Simulation summary

the reaction cyclo[C(CH2CH3)(SiI)CHCHCHCH]* → cyclo[C(CH2CH3)(Si)CHCHCHCH]* + I* on Ni-terminated δ-Ni2Si(100) (axes b < a < c) by rev-vdW-DF2 => silicon-iodine distance in the activated complex (bond being broken) 2.82 Å, imaginary frequency of the transition state (magnitude, rigid slab) 25 cm^-1, transition-state net Bader charge of the adsorbate 0.02 e, E_ZPE(TS) − E_ZPE(IS) 0.02 eV
surface decomposition of SiBrI* to SiBr* + I* on the Si termination of tetragonal-phase MoSi2(112) by rev-vdW-DF2 => silicon-iodine distance in the activated complex (bond being broken) 2.63 Å, imaginary frequency of the transition state (magnitude, rigid slab) 15 cm^-1, transition-state net Bader charge of the adsorbate -0.28 e, E_ZPE(TS) − E_ZPE(IS) -0.01 eV
SiBr2I(ads) → SiBr2(ads) + I(ads) on Si-terminated NbSi2(10-12) by rev-vdW-DF2 => silicon-iodine distance in the activated complex (bond being broken) 3.29 Å, imaginary frequency of the transition state (magnitude, rigid slab) 42 cm^-1, transition-state net Bader charge of the adsorbate -0.53 e, E_ZPE(TS) − E_ZPE(IS) -0.01 eV
SiI3N(C(CH3)(NCH3))(CH3)* → SiI2N(C(CH3)(NCH3))(CH3)* + I* on the Si-terminated CoSi2(111) surface by rev-vdW-DF2 => silicon-iodine distance in the activated complex (bond being broken) 2.78 Å, imaginary frequency of the transition state (magnitude, rigid slab) 36 cm^-1, transition-state net Bader charge of the adsorbate -0.48 e, E_ZPE(TS) − E_ZPE(IS) -0.01 eV